Calculated properties

InGaZnO₄ (amorphous, quench rate = 270 K/ps), O atom (bonded to 2 In, 1 Ga and 1 Zn; 2.63 Å from the defect) at an O vacancy holding two H (charge +2; as one H on metal and a hydroxyl; the missing O was bonded to 2 In, 1 Ga and 1 Zn; nearest metals Ga at 1.7 Å, Zn at 2.2 Å, In at 2.3 Å, In at 2.3 Å and In at 3.7 Å)
functional: LAK on r²SCAN geometries
remark: such values missed their lab check; a learned potential made the glass
electric quadrupole coupling constant C_Q of the O-17 nucleus: 0.65 MHz